[PET-MAD-S 1.6 (machine-learned potential)] CaLa3Pt2Si2 (space group P1, triclinic): bulk modulus = 65 GPa
[GW (G₀W₀@r2SCAN)] Mn3WO6 (space group R-3) (remark: not the ground state): calculated band gap = 2.12 eV
[TASK] P4SeO7 (space group P-1), at 6 GPa: hole mass (harmonic mean over directions) = 1.528 m_e
[PBEsol] RhNi5Cu4 (space group P4/mmm, tetragonal): formation energy = 0.05 eV per atom
[evGW@r2SCAN] Cd3ZnSe3Te (space group Pm, monoclinic): calculated smallest direct gap = 1.869 eV
[rVV10] C12H14N2O2S4 (space group P21/c): calculated band gap = 1.29 eV
[TASK] V4ZrS10 (space group P-3m1, trigonal), constrained to the Hf4ZrS10 lattice: calculated band gap = 0.00 eV
[PBEsol] Ba2Zn2As2O (space group I4/mmm, tetragonal): calculated band gap = 0.00 eV
[PBEsol] TiVIr6 (space group P-6m2, hexagonal), P = 10 GPa: density of states within about 0.2 eV of the Fermi level = 0.574 states/eV per atom
[PET-OMAD-S (machine-learned potential)] Pd8Ga6SnGe (space group R3, rhombohedral), -0.5% equibiaxial strain in (0001): volume = 15.0 Å³ per atom
[rev-vdW-DF2] C6H3I3 (space group P212121), at 6 GPa: hole mass (harmonic mean over directions) = 1.002 m_e
[r2SCAN+rVV10] CoGa2S4 (space group P-3m1, trigonal): volume = 19.0 Å³ per atom